DFT results

Formula  Space group  System  Method  DOS near EF (about ±0.4 eV) [states/eV per atom]
MoWRh4  P-1  -  BEEF-vdW  0.776
Ir2RhAl3  P4/mmm  neutral Rh vacancy (V_Rh), 24-atom cell  r2SCAN+SOC  0.227